{"formula": "gas-phase ion-pair formation e⁻ + WPhCl5 → WCl5⁻ + Ph⁺ + e⁻", "xc": "ωB97M-V//ωB97X-D3(BJ)", "remark": "not checked against measurements; far from the other functionals", "thermodynamic threshold (T = 0 K) [eV]": 5.76}
{"formula": "amorphous InGaZnO4", "case": "In atom (with a share of the trapped electrons; neighbours O at 2.16, 2.17, 2.19 and 2.23 Å; nearest metal In at 2.81 Å; 1.52 Å from the defect) at an O vacancy (charge 0; the missing O was bonded to 3 In and 1 Zn; nearest metals In at 1.5 Å, In at 2.0 Å, In at 2.4 Å, Zn at 2.5 Å and Zn at 3.1 Å)", "xc": "HSE06 on r2SCAN geometries", "remark": "such values missed their lab check, which had only other elements; a learned potential made the glass; the sign means little, as η is near 1", "¹¹⁵In NQCC (C_Q) [MHz]": -110, "EFG asymmetry parameter η": 0.90}
{"formula": "single Mo adatom at a type-A step edge (square microfacet) of Cu(111)", "xc": "transition-state theory on r2SCAN+rVV10", "remark": "this method missed its lab check on barriers; the adatom is metastable, as it's lower once it enters or rearranges the surface; the prefactor is assumed, and may be tenfold off", "frequency per pathway of exchange descent at the step edge at 25 °C [s⁻¹]": 790000, "frequency per pathway of exchange descent at the step edge at 100 °C [s⁻¹]": 1.3e+07, "frequency per pathway of exchange descent at the step edge at 250 °C [s⁻¹]": 3.4e+08, "frequency per pathway of exchange descent at the step edge at 400 °C [s⁻¹]": 2.1e+09}
{"formula": "diamond cubic Si", "sg": "Fd-3m", "case": "nitrogen-vacancy complex, charge 0, Cs symmetry, local vibrational mode: the highest of 2", "xc": "PBEsol at r2SCAN's lattice", "harmonic vibrational frequency (64-site supercell, single k-point) [1/cm]": 667}
{"formula": "acidic hydrolysis of the SiC or SiCO cluster model Si(OH)3-CH2SiH3 at its Si–C bond by H3O⁺ in the aqueous phase", "case": "1 M etchant, +3 explicit H2O, dissociative route", "xc": "DLPNO-CCSD(T)/CBS//B3LYP-D4 plus ωB97M-V/SMD solvation", "remark": "this method missed its lab check; probably too high, as the hydronium must stay beside the bond", "activation free energy at 25 °C (largest rise from the reactants or any earlier minimum) [kJ/mol]": 170.7, "log10(k_Eyring/s⁻¹) per bond at 25 °C with 1 mol/L etchant": -17.1}
{"formula": "gas-phase reaction AsH2(vinyl) → AsH2 + vinyl", "xc": "a collision-limit estimate on ωB97M(2)//PBE0-D3(BJ)", "remark": "not checked against measurements", "log10 of an upper bound on the high-pressure rate constant in s⁻¹ at 200 °C": -15.2, "log10 of an upper bound on the high-pressure rate constant in s⁻¹ at 300 °C": -9.3, "log10 of an upper bound on the high-pressure rate constant in s⁻¹ at 400 °C": -5.2}
{"formula": "Ag", "sg": "Fm-3m", "case": "free-standing [110] NW (diameter 1.03 nm), 14 atoms/cell, 300 K, I ∥ wire axis", "xc": "RPBE on rescaled r2SCAN geometries", "remark": "not checked against measurements", "Sharvin conductance [G₀]": 9.99, "ballistic electrical conductance divided by cross-section area [×10¹⁵ S/m²]": 0.883, "bulk-normalized ballistic conductance per area": 1.02, "electrical conductivity normalized to the bulk value for the same constant relaxation time": 0.996}
{"formula": "pristine Mo(110)", "case": "reaction SiMe2(C2H4CF3)(NMe2) → C7H15F3NSi* + H* (by C-H scission; SiMe2(C2H4CF3)(NMe2) = (dimethylamino)dimethyl(3,3,3-trifluoropropyl)silane), lateral cell area: 1.12 nm²", "xc": "RPBE//r2SCAN+rVV10", "remark": "r2SCAN+rVV10 missed its lab check on barriers", "activation barrier from the adsorbed state [eV]": 0.64, "TS energy relative to separated reactants [eV]": 1.34}